DFT results

BaMgAsF, (100) slab, ~11 Å thick, indexed on the ordered crystal's axes
functional: HSE06 hybrid DFT
conduction band minimum below the vacuum level: 2.20 eV